Compound, Symmetry, System, Method, Remark, Result
TiNb11, Cmmm, -1% uniaxial strain along [100], DFT-PBEsol, "doubtful: the k-mesh, or the interpolation on it, may be too coarse", strain-induced change in total energy 0.646 meV/atom; axial stress under uniaxial loading (tensile positive) -0.707 GPa
Sr2TaNO3, Immm, +3% biaxial strain in the (001) plane, DFT-PBEsol, -, "strain-induced change in total energy 23.38 meV/atom; average in-plane normal stress (+ tensile, − compressive) 8.323 GPa"
C16H24Cl2N2O4, P-1, "+2% biaxial strain in the (001) plane, other dimensions held", r2SCAN+D3(BJ), -, "strain-induced change in total energy 0.677 meV/atom; average in-plane normal stress (+ tensile, − compressive) 0.602 GPa"
L12 Pd3Sn, Pm-3m, -1% biaxial strain in the (001) plane, DFT-HSE06, -, "strain-induced change in total energy 0.492 meV/atom; average in-plane normal stress (+ tensile, − compressive) -1.522 GPa"
RhIn3, P4_2/mnm, "+2.25% biaxial strain in the (110) plane, other dimensions held", PET-OMat-S (machine-learned potential), -, "strain-induced change in total energy 11.50 meV/atom; average in-plane normal stress (+ tensile, − compressive) 3.351 GPa"
Si2GeSn, Pmm2, "+4.5% biaxial strain in the (001) plane, other dimensions held", DFT (LDA), -, "strain-induced change in total energy 44.85 meV/atom; average in-plane normal stress (+ tensile, − compressive) 6.118 GPa"
hexagonal La2O2S, P-3m1, +3% biaxial strain in the (0001) plane, optB86b-vdW, -, "strain-induced change in total energy 18.14 meV/atom; average in-plane normal stress (+ tensile, − compressive) 4.774 GPa"
Ba4Ni, Fdd2, -1% biaxial strain in the (001) plane, PET-OMat-S (machine-learned potential), -, "strain-induced change in total energy 0.662 meV/atom; average in-plane normal stress (+ tensile, − compressive) -0.139 GPa"
MgCoNi3O8, R-3m, +1.5% biaxial strain in the (11-20) plane, PET-OMAD-S (machine-learned potential), -, "strain-induced change in total energy 3.078 meV/atom; average in-plane normal stress (+ tensile, − compressive) 3.131 GPa"
Sn3Ge12Si, R3m, "+1.6% biaxial strain in the (0001) plane, other dimensions held", SevenNet-l3i5 (machine-learned potential), -, "strain-induced change in total energy 4.893 meV/atom; average in-plane normal stress (+ tensile, − compressive) 1.846 GPa"
B3N2As, R32, -1.5% biaxial strain in the (0001) plane, GFN1-xTB (tight binding), doubtful: it relaxed to a cell whose proportions differ from the given one's by over 8%, "strain-induced change in total energy 7.194 meV/atom; average in-plane normal stress (+ tensile, − compressive) -6.569 GPa"
Cr4NiGaC2, P-6m2, "+1.5% uniaxial strain along [11-20], other dimensions held", PET-OMat-S (machine-learned potential), -, strain-induced change in total energy 2.419 meV/atom; axial stress under uniaxial loading (tensile positive) 4.692 GPa
Na2LiCa6N3Se3, C2/m, +1.5% biaxial strain in the (100) plane, DFT-r2SCAN, -, "strain-induced change in total energy 3.559 meV/atom; average in-plane normal stress (+ tensile, − compressive) 1.964 GPa"
V4CrMn, P4/mmm, -1.2% biaxial strain in the (100) plane, PET-OMat-S (machine-learned potential), -, "strain-induced change in total energy 4.314 meV/atom; average in-plane normal stress (+ tensile, − compressive) -4.635 GPa"
Co3CuAl3, R3m, "+3% uniaxial strain along [0001], other dimensions held", EAM (force field), doubtful: it relaxed to a cell whose proportions differ from the given one's by over 8%, strain-induced change in total energy 5.674 meV/atom; axial stress under uniaxial loading (tensile positive) 4.251 GPa
BaSrRh2O6, P3m1, +2.4% biaxial strain in the (0001) plane, PET-OMat-S (machine-learned potential), -, "strain-induced change in total energy 6.734 meV/atom; average in-plane normal stress (+ tensile, − compressive) 2.869 GPa"
Sn2PtS3Se3, P3m1, +0.5% uniaxial strain along [1-100], rev-vdW-DF2, -, strain-induced change in total energy 0.192 meV/atom; axial stress under uniaxial loading (tensile positive) 0.517 GPa
tetragonal SrHfO3, I4/mcm, -0.75% uniaxial strain along [110], DFT (LDA), -, strain-induced change in total energy 0.695 meV/atom; axial stress under uniaxial loading (tensile positive) -2.235 GPa
hexagonal delafossite ScCuO2, -, +1.5% shear strain between [11-20] and [1-100], MACE-MPA-0 (machine-learned potential), -, strain-induced change in total energy 0.636 meV/atom; τ_shear 1.038 GPa
ZrNb2Ti3Ge2Si, Amm2, -2.4% biaxial strain in the (010) plane, PET-OMat-S (machine-learned potential), -, "strain-induced change in total energy 17.02 meV/atom; average in-plane normal stress (+ tensile, − compressive) -7.022 GPa"
Ta2Mn3Al, P4/mmm, -1.2% biaxial strain in the (110) plane, MACE-MPA-0 (machine-learned potential), -, "strain-induced change in total energy 4.878 meV/atom; average in-plane normal stress (+ tensile, − compressive) -4.824 GPa"
L10 NiFe, P4/mmm, +1.5% uniaxial strain along [110], MEAM (force field), -, strain-induced change in total energy 0.665 meV/atom; axial stress under uniaxial loading (tensile positive) 1.243 GPa
ordered Pb2Cu2Te0.5S0.5Se2, P-1, -2.4% biaxial strain in the (100) plane, DFT-PBEsol, -, "strain-induced change in total energy 4.190 meV/atom; average in-plane normal stress (+ tensile, − compressive) -1.262 GPa"
ordered Ga0.4Al0.6P, Cm, -1.5% uniaxial strain along [100], GFN1-xTB (tight binding), -, strain-induced change in total energy 1.757 meV/atom; axial stress under uniaxial loading (tensile positive) -1.757 GPa